compound & space group & functional & remark & hole effective mass (harmonic mean over directions) [mₑ] \\
\hline
C7H10O5 & P1 & DFT (LDA) & doubtful & 6.189 \\
Bi3SbO2S4 & Cm & DFT-PBEsol & - & 1.890 \\